When one Pb atom on free-standing graphene with a Stone-Wales defect (where it lands) is calculated with r²SCAN+rVV10, the Q_B(Pb) is 0.72 e, the Hirshfeld spin moment of Pb is 0.00 μ_B, the total spin moment M_tot is 0 μ_B and the nearest-neighbor Pb–C distance is 2.39 Å.